SiO2 on pseudomorphic Si0.75Ge0.25(110) with the in-plane lattice constant of Si, Si dangling bond (backed by three Si, a centre of the Pb family) with Sb in place of the Si near the interface, z = 0.8 Å into Si0.75Ge0.25, with z = 0 at interface 2 by HISS (remark: one site in one model; shallow levels aren't counted) => stable charge across the gap of Si0.75Ge0.25 0.00 e